DFT results

| Formula | Symmetry | Case | Theory | Remark | Highest-frequency Γ mode without LO–TO splitting [cm^-1] |
|---|---|---|---|---|---|
| MgPb3Sn2S6 | No. 156 | using the MgPb3Sn2Se6 cell parameters | PET-OMAD-S (machine-learned potential) | without LO-TO splitting | 272 |